Simulation summary

ThV2O6 (space group #12) | r2SCAN+U | electric field gradient V_zz at Th -20.0 ×10²¹ V/m² | η of the EFG at Th 0.19 | magnitude of the Th quadrupole coupling constant 1506 MHz | highest NQR transition frequency for Th 448 MHz | electric field gradient V_zz at V 3.14 ×10²¹ V/m² | η of the EFG at V 0.32
Cu3SiS4 (space group #31) | r²SCAN | Im ε_inter at ħω = 3 eV 0.11 | Im ε_inter at ħω = 5 eV 8.8
PdPtAgIn (space group Pmmm) | r²SCAN | nearest-neighbour bond length d(Pd–Ag) 2.82 angstrom | nearest-neighbour bond length d(Pt–In) 2.82 angstrom
strontium iodide (SrI2) (space group #62) | r2SCAN+rVV10 | K/G 2.04 | longitudinal sound velocity v_L 2.66 km/s | S-wave velocity V_S 1.45 km/s | mean sound speed 1.61 km/s | T_Debye 138 K | glass limit of κ_lat 0.25 W m⁻¹ K⁻¹